{"formula": "a-SiO₂ with a surface OH coverage of 4.1 per nm²", "case": "reaction O-H* + SiMe2Cl2 → O-SiMe2Cl* + HCl (SiMe2Cl2 = dichlorodimethylsilane), 1.45 nm² supercell", "xc": "rev-vdW-DF2//r2SCAN+rVV10", "remark": "r2SCAN+rVV10 missed its lab check on barriers; one patch of a glass that a learned potential made; the reference surface relaxed to a lower form; the slab has a lower form", "TS energy relative to separated reactants [eV]": 0.29}